Crystal & Symmetry & Functional & Excess of the least direct gap over the band gap by HSE06 with spin-orbit coupling [eV] & Narrowing of HSE06's band gap by spin-orbit coupling [eV] \\
\hline
O₄RhTa & Cmmm & HSE06 with spin-orbit coupling & 0.00 & -0.05 \\
BiO₂Tl & C2/c & HSE06 with spin-orbit coupling & 1.01 & 0.06 \\